CrMo<sub>2</sub>NbN<sub>4</sub> [P-6m2], point defect In<sub>Cr</sub>, on 1 of 4 sublattice sites by PBE -> mean density of states in a window of roughly ±0.4 eV centred on E<sub>F</sub> 0.363 states/eV per atom
MoTiSi [Ima2] by r2SCAN -> mean density of states in a window of roughly ±0.4 eV centred on E<sub>F</sub> 0.699 states/eV per atom
ZrHfSeTe<sub>3</sub> [P3m1], point defect As<sub>Te</sub> (site 2 of 6), on 1 of 18 sublattice sites by LDA -> mean density of states in a window of roughly ±0.4 eV centred on E<sub>F</sub> 0.316 states/eV per atom
hcp Ag, point defect B<sub>Ag</sub>, on 1 of 36 sublattice sites by r2SCAN -> mean density of states in a window of roughly ±0.4 eV centred on E<sub>F</sub> 0.270 states/eV per atom
Co<sub>4</sub>NbTa [P-3m1] by PBE -> mean density of states in a window of roughly ±0.4 eV centred on E<sub>F</sub> 1.472 states/eV per atom, spin polarization around the Fermi energy -9.06 %, maximum site-projected spin moment 0.805 μ_B
Pt<sub>2</sub>Ta<sub>2</sub>S<sub>6</sub>TeSe, atomically thin sheet by PBE -> mean density of states in a window of roughly ±0.4 eV centred on E<sub>F</sub> 0.441 states/eV per atom, mixing energy relative to isostructural TaPtS<sub>3</sub>Se and TaPtS<sub>3</sub>Te sheets -0.295 meV per atom
orthorhombic PtSi [Pnma], neutral Pt interstitial, 32-atom cell by SCAN -> mean density of states in a window of roughly ±0.4 eV centred on E<sub>F</sub> 0.227 states/eV per atom
Ta2Hf2CN3 [P-6m2], W substituting for Hf, 1 in 8 by LDA -> mean density of states in a window of roughly ±0.4 eV centred on E<sub>F</sub> 0.308 states/eV per atom
Si<sub>2</sub>CGe [R3m], point defect V<sub>Ge</sub><sup>0</sup>, supercell size: 28 atoms by r2SCAN -> mean density of states in a window of roughly ±0.4 eV centred on E<sub>F</sub> 0.115 states/eV per atom
L21 Co<sub>2</sub>MnSi by PBEsol -> mean density of states in a window of roughly ±0.4 eV centred on E<sub>F</sub> 0.386 states/eV per atom, maximum site-projected spin moment 2.934 μ_B [experiment: ordered moment 3.57 μB (Heusler, for Mn)]
W<sub>3</sub>Nb<sub>2</sub>TaC<sub>5</sub> [Cm] by revPBE -> mean density of states in a window of roughly ±0.4 eV centred on E<sub>F</sub> 0.384 states/eV per atom
Pd<sub>3</sub>NaO<sub>4</sub> [Pm-3n] by WC (remark: doubtful) -> mean density of states in a window of roughly ±0.4 eV centred on E<sub>F</sub> 0.493 states/eV per atom
L11 CuPt by PBE -> mean density of states in a window of roughly ±0.4 eV centred on E<sub>F</sub> 0.538 states/eV per atom
NbHf<sub>2</sub>TiO<sub>8</sub> [C2/m], point defect V<sub>Hf</sub><sup>0</sup>, supercell size: 36 atoms by LDA -> mean density of states in a window of roughly ±0.4 eV centred on E<sub>F</sub> 0.160 states/eV per atom
Cu<sub>2</sub>SrO<sub>3</sub> [Pmmn] by PBEsol -> mean density of states in a window of roughly ±0.4 eV centred on E<sub>F</sub> 0.314 states/eV per atom
Os<sub>2</sub>CsO<sub>6</sub> [I4<sub>1</sub>/amd], point defect C<sub>O</sub>, on 1 of 24 sublattice sites by PBE (remark: doubtful: the average over energy may be far from the value at the Fermi level itself, and can even change the other way) -> mean density of states in a window of roughly ±0.4 eV centred on E<sub>F</sub> 0.540 states/eV per atom
Nb2WMoSe8 [Pmm2] by r2SCAN+D3(BJ) -> mean density of states in a window of roughly ±0.4 eV centred on E<sub>F</sub> 0.438 states/eV per atom
TiMoS2Se2 [P3m1], neutral Mo vacancy, 24-atom cell by PBE+D2 -> mean density of states in a window of roughly ±0.4 eV centred on E<sub>F</sub> 0.477 states/eV per atom
TiZrSi<sub>4</sub> [F222] by optB88-vdW -> mean density of states in a window of roughly ±0.4 eV centred on E<sub>F</sub> 0.362 states/eV per atom
Al<sub>4</sub>CuPt [R-3m], point defect Sn<sub>Al</sub> (10-fold site), on 1 of 16 sublattice sites by PBEsol -> mean density of states in a window of roughly ±0.4 eV centred on E<sub>F</sub> 0.334 states/eV per atom
Ir<sub>3</sub>LaGe<sub>2</sub> [P6/mmm] by PBEsol -> mean density of states in a window of roughly ±0.4 eV centred on E<sub>F</sub> 0.337 states/eV per atom
NbTi<sub>4</sub>N<sub>5</sub> [C2/m] by LDA -> mean density of states in a window of roughly ±0.4 eV centred on E<sub>F</sub> 0.442 states/eV per atom
Sc<sub>5</sub>YN<sub>6</sub> [P-3m1], point defect V<sub>N</sub><sup>0</sup> (site 2 of 3), supercell size: 36 atoms by PBEsol -> mean density of states in a window of roughly ±0.4 eV centred on E<sub>F</sub> 0.140 states/eV per atom
SnC [Fm-3m] by r2SCAN+D3(BJ) (remark: doubtful) -> mean density of states in a window of roughly ±0.4 eV centred on E<sub>F</sub> 0.305 states/eV per atom
TiZrSe<sub>4</sub>, point defect Nb<sub>Ti</sub> in a sheet, doped with 25% niobium by WC (remark: doubtful: the average over energy may be far from the value at the Fermi level itself, and can even change the other way) -> mean density of states in a window of roughly ±0.4 eV centred on E<sub>F</sub> 0.289 states/eV per atom
VMoTe<sub>4</sub> [Pmma] by rev-vdW-DF2 (remark: doubtful) -> mean density of states in a window of roughly ±0.4 eV centred on E<sub>F</sub> 0.543 states/eV per atom
A15 Nb<sub>3</sub>Ge, point defect As<sub>Ge</sub>, on 1 of 8 sublattice sites by rev-vdW-DF2 (remark: doubtful) -> mean density of states in a window of roughly ±0.4 eV centred on E<sub>F</sub> 0.984 states/eV per atom
Zr2As3Se [P4mm], Br substituting for Se, 1 in 4 by r2SCAN+rVV10 -> mean density of states in a window of roughly ±0.4 eV centred on E<sub>F</sub> 0.247 states/eV per atom
Fe2Co3PtNi2 [Pmmm] by r2SCAN -> mean density of states in a window of roughly ±0.4 eV centred on E<sub>F</sub> 0.647 states/eV per atom, spin polarization around the Fermi energy -57.49 %, maximum site-projected spin moment 3.140 μ_B
TaCu<sub>2</sub>LaBa<sub>2</sub>O<sub>8</sub> [P4/mmm], point defect V<sub>Ba</sub><sup>0</sup>, supercell size: 28 atoms by r2SCAN -> mean density of states in a window of roughly ±0.4 eV centred on E<sub>F</sub> 0.339 states/eV per atom
WTaSSe<sub>3</sub> [P3m1], point defect As<sub>Se</sub> (site 2 of 3), on 1 of 12 sublattice sites by PBE+D3(BJ) -> mean density of states in a window of roughly ±0.4 eV centred on E<sub>F</sub> 0.413 states/eV per atom
NbTaTiC<sub>3</sub> [P-3m1], point defect Sc<sub>Ta</sub> (site 2 of 2), doped with 25% scandium by PBE -> mean density of states in a window of roughly ±0.4 eV centred on E<sub>F</sub> 0.288 states/eV per atom